First-principles data

| Crystal | Symmetry | System | Theory | Remark | Result |
|---|---|---|---|---|---|
| GeAsSe | No. 52 | Pd interstitial defect (Pd_i) | HSE06 | a lower state may be missing; less sure for a partly filled d or f shell; this method missed its lab check | (1+/2+) level relative to the valence band maximum 0.45 eV; (1+/2+) level's depth below the conduction band minimum 1.84 eV; (0/1+) level relative to the valence band maximum 0.82 eV; (0/1+) level's depth below the conduction band minimum 1.47 eV |
| polar orthorhombic (Pca21) Hf0.5Zr0.5O2 with Sr on 3.12% of the cation sites and compensating vacancies on 1.56% of the O sites | - | (001) film at +3% biaxial strain, one quasi-random Zr16Hf15SrO63 cell, uniform polarization reversal with the polar and spacer layers swapping roles | r2SCAN+rVV10 | not checked against measurements; the path passes a structure below both polar states | barrier height for polarization switching 8.5 meV per formula unit |
| the reaction Ru(Me-amd)2(CO)2* → Ru(Me-amd)2(CO)* + CO* on Ru(0001) precovered with 5.7 NH per nm² | - | 1.59 nm² cell, Me-amd: N,N'-dimethylacetamidinate | rev-vdW-DF2 | this method missed its lab check on clean surfaces' barriers; the clean surface was searched harder than the layer; it binds differently on the clean surface | transition-state energy relative to that on the clean surface, both referenced to the gas phase 1.33 eV |
| *CH3C(CH)CH3 → *CH3C(C)CH3 + *H on the Al/Ru-terminated RuAl(110) facet | - | - | harmonic transition-state theory on r2SCAN+rVV10//rev-vdW-DF2 | the same calculation in rev-vdW-DF2 missed its lab check on barriers; the slab's lower magnetic state isn't used | log10 of the rate constant of the forward reaction in s⁻¹ at 200 °C 12.0; log10 of the rate constant of the forward reaction in s⁻¹ at 300 °C 12.3; log10 of the rate constant of the forward reaction in s⁻¹ at 400 °C 12.5; log10 k_b (s⁻¹ per site, unit coverages) at 300 °C 4.7 |